Simulation summary

Ag2 I6 Te1 (P-31m, No. 162); r2SCAN+rVV10; formation enthalpy: -0.46 eV per atom
Ag5 F1 H4 (R-3m, No. 166); DFT-r2SCAN; average volume per atom: 11.2 Å³/atom